Computed values

We ran DFT-r2SCAN on the orthorhombic LiNi5Sn3 (1 1 0) surface in Cmcm, #63 (ISPIN = 1) and found that its surface energy is 0.92 J/m2.
We ran DFT-r2SCAN on the (112) surface of YHf2Re6 in I41/amd and found that its surface energy is 2.91 J/m2.